Computed values

DFT-r2SCAN gives monoclinic Rb₂CN₂ (C2/m) a total magnetic moment per atom of 0.00 Bohr magnetons per atom.
DFT-r2SCAN gives tetragonal InAlS₂ (I4/mcm) a total magnetic moment per atom of 0.00 Bohr magnetons per atom.
DFT-PBE predicts that tetragonal K₂PdCl₄ (P4/mmm) has a total magnetic moment per atom of 0.00 Bohr magnetons per atom.
DFT-r2SCAN predicts that trigonal BiTiOsO₆ (P312) has a total magnetic moment per atom of 0.00 Bohr magnetons per atom.
DFT-r2SCAN gives orthorhombic KP (P2₁2₁2₁) a total magnetic moment per atom of 0.00 Bohr magnetons per atom.
DFT-PBE predicts that rhombohedral Al₃O₃N (R3̄m) has a total magnetic moment per atom of 0.00 Bohr magnetons per atom.
r²SCAN+rVV10 predicts that rhombohedral Ga(OH)₃ (R3c) has a total magnetic moment per atom of 0.00 Bohr magnetons per atom.
DFT-r2SCAN predicts that tetragonal Pt₂CuGa₄ (P4/mmm) has a total magnetic moment per atom of 0.00 Bohr magnetons per atom.
DFT-r2SCAN gives tetragonal LiBaCa₉Al (I4̄m2) a total magnetic moment per atom of 0.00 Bohr magnetons per atom.
DFT-r2SCAN gives hexagonal Ca₆MgHg₂ (P6̄2m) a total magnetic moment per atom of 0.00 Bohr magnetons per atom.
DFT-HSE06 gives monoclinic ZnGe(PO₄)₂ (C2/m) a total magnetic moment per atom of 0.00 Bohr magnetons per atom.
r²SCAN+U predicts that rhombohedral Zn₃Fe₃O₈ (R3̄m) has a total magnetic moment per atom of 0.29 Bohr magnetons per atom.
DFT-r2SCAN gives rhombohedral Zr₆N₇ (R3) a total magnetic moment per atom of 0.00 Bohr magnetons per atom.
r²SCAN+rVV10 gives CsNa2BO3 (Pmmn) a total magnetic moment per atom of 0.00 Bohr magnetons per atom.
DFT-r2SCAN predicts that BaNi2Sb4 (I4/mmm) has a total magnetic moment per atom of 0.00 Bohr magnetons per atom.
DFT-PBE predicts that rhombohedral Rb₆Pb₂EuTe₆ (R3̄) has a total magnetic moment per atom of 0.47 Bohr magnetons per atom.
r²SCAN+rVV10 predicts that double perovskite Sr₂CrNbO₆ has a total magnetic moment per atom of 0.00 Bohr magnetons per atom.
DFT-r2SCAN predicts that cubic LiGe₂ (F4̄3m) has a total magnetic moment per atom of 0.00 Bohr magnetons per atom.
r²SCAN+U predicts that trigonal Sr₂LaFe₃O₉ (P3̄c1) has a total magnetic moment per atom of 0.00 Bohr magnetons per atom.
DFT-r2SCAN predicts that rhombohedral Li₉U₂S₈ (R3̄m) (remark: the magnetic order is undecided) has a total magnetic moment per atom of 0.27 Bohr magnetons per atom.
DFT-PBE gives trigonal RaCl₂ (P3̄m1) a total magnetic moment per atom of 0.00 Bohr magnetons per atom.
DFT-r2SCAN gives rhombohedral La₂ScAlO₆ (R3̄) a total magnetic moment per atom of 0.00 Bohr magnetons per atom.
r²SCAN+rVV10 gives orthorhombic CsInBr₂ (Pmc2₁) a total magnetic moment per atom of 0.00 Bohr magnetons per atom.
DFT-r2SCAN predicts that AuCd4 (Im-3m) has a total magnetic moment per atom of 0.00 Bohr magnetons per atom.
r²SCAN+rVV10 predicts that monoclinic CdSbS₂Br (C2/m) has a total magnetic moment per atom of 0.00 Bohr magnetons per atom.
r²SCAN+rVV10 gives rhombohedral PdGeF₆ (R3̄) a total magnetic moment per atom of 0.00 Bohr magnetons per atom.
DFT-r2SCAN predicts that Ba2PbBiO6 (R-3) has a total magnetic moment per atom of 0.00 Bohr magnetons per atom.
r²SCAN+rVV10 gives orthorhombic Cs₃Au₂Cl (Cmcm) a total magnetic moment per atom of 0.00 Bohr magnetons per atom.
r²SCAN+U+rVV10 predicts that orthorhombic Mn₁₂F₂₃ (Cmmm) (remark: the magnetic order is undecided) has a total magnetic moment per atom of 0.00 Bohr magnetons per atom.
r²SCAN+rVV10 gives Rb2KBiBr6 (I4/m) a total magnetic moment per atom of 0.00 Bohr magnetons per atom.
DFT-r2SCAN predicts that MoNiPt (Imm2) has a total magnetic moment per atom of 0.00 Bohr magnetons per atom.
rev-vdW-DF2 gives monoclinic Sr₂SbI₃ (C2/m) a total magnetic moment per atom of 0.00 Bohr magnetons per atom.